Crystal  Symmetry  Method  Aggregate shear-wave velocity V_S [km/s]  Debye temperature from elastic constants [K]
LaFeIrSi2  C2  PET-OMat-S (machine-learned potential)  3.147  402.6